Cd<sub>2</sub>TeSe (space group I-42d, #122) was studied in HSE06+SOC, where its thermoelectric power of the undoped crystal parallel to the a axis at 900 K equals -520 μV/K and its c-axis Seebeck coefficient α<sub>c</sub> (undoped, T = 900 K) equals -510 μV/K.